Simulation summary

ordered Mg0.25Cd0.25Zn0.5O in Cm, no. 8 by PBE+D3(BJ) → ΔE_f -1.59 eV per atom
TaW2 in Fmmm, -1.2% biaxial strain in the (001) plane by GGA-PBE → volume per atom 16.5 Å^3/atom
rhenium vanadium sulfide ReVS4 in P-3m1, no. 164 by LDA → net spin moment 0.04 μB/atom
ordered W0.5Mo0.5O3 in Pmm2, no. 25, +1.5% biaxial strain in the (010) plane by r²SCAN → calculated smallest direct gap 0.971 eV
Sc2O2Se in I4/mmm, no. 139 by HSE → calculated energy gap 2.02 eV
GaAlNAs in P3m1, no. 156, on the lattice of GaAlNP by HSE → calculated energy gap 0.00 eV
MgTl2C2 in P-3m1 by PET-OMat-S (machine-learned potential) → incompressibility 54 GPa
Fe2Ni in I4/mmm, at 3 GPa by PET-OMat-S (machine-learned potential) → volume per atom 11.2 Å^3/atom
barium tin titanium oxide Ba3SnTi2O9 in P4/mmm, no. 123 by PBE0 → calculated smallest direct gap 3.996 eV
AlBAs2, ultrathin sheet by rSCAN → electron affinity 3.58 eV
In3Te2S in P-3m1, no. 164, +0.75% biaxial strain in the (0001) plane by r²SCAN → lattice parameter along the a axis 4.316 Å, lattice parameter c 10.33 Å, theoretical density 6.296 g/cm³, average nearest-neighbor distance ⟨d_NN⟩ 2.974 Å, min. S–1NN distance 2.893 Å, maximum first-shell bond length around sulfur 2.893 Å
LiPdGa2 intermetallic in Fm-3m, no. 225, at 10 GPa by GGA-PBEsol (remark: without LO-TO splitting) → highest optical phonon frequency at Γ 406 cm-1
strontium aluminum niobium oxide Sr2AlNbO6 in P4/mmm, no. 123, on the lattice of Sr2ScNbO6 by TPSS (remark: doubtful) → electron effective mass m* 0.41 mₑ
SiO2 in C222_1, no. 20, -1% biaxial strain in the (001) plane by GGA-PBE → energy difference ΔE with respect to the unstrained lattice 0.633 meV/atom, avg. in-plane stress (+ = tension) -0.681 GPa
AgCu intermetallic in P3m1, no. 156, -0.75% biaxial strain in the (11-20) plane by r²SCAN → lattice parameter along the a axis 2.760 Å, lattice parameter c 8.737 Å, theoretical density 9.801 g/cm³, average nearest-neighbor distance ⟨d_NN⟩ 2.593 Å, min. Cu–1NN distance 2.480 Å, maximum first-shell bond length around copper 2.793 Å; vs experiment: unstrained AgCu (amorphous): density 9.75 g/cm³ (metallic glass)
ordered BaZr0.5Ti0.5O3 in Amm2, no. 38 by MACE-MPA-0 (machine-learned potential) → volume per atom 14.6 Å^3/atom
strontium vanadium phosphide SrVP2 in Cmce, no. 64 by GGA-PBEsol → ΔE_f -0.69 eV per atom
ordered NiGe0.5Si0.5 in P2_1/m, no. 11, +1.6% biaxial strain in the (100) plane, other dimensions held by RPBE → DOS within ~0.2 eV of E_F 0.357 states/eV per atom, avg. in-plane stress (+ = tension) 4.243 GPa
cobalt zinc telluride CoZnTe2 in R3m, no. 160 by SevenNet-0 (machine-learned potential) → ΔE_f -0.18 eV per atom
CdCoSeTe in Cm, no. 8, on the lattice of CdMnSeTe by GGA-PBE → DOS within ~0.4 eV of E_F 0.495 states/eV per atom, highest spin moment of any atom 2.042 Bohr magnetons
wurtzite MgO in P6_3mc, no. 186 by GGA-PBE → calculated energy gap 3.42 eV; vs experiment: MgO (Fm-3m): band gap 7.7 eV (approximate)
BaTaO3 in Pm-3m by LDA → volume per atom 13.2 Å^3/atom
PbZnSe2 in R-3m by PET-OMAD-S (machine-learned potential) → lowest ω_opt(Γ) (< 0 if imaginary) 38.27 cm-1
ordered Mg0.5Zn0.5O in P-4m2, no. 115 by PET-MAD-S 1.6+D3(BJ) (machine-learned potential) → volume per atom 11.7 Å^3/atom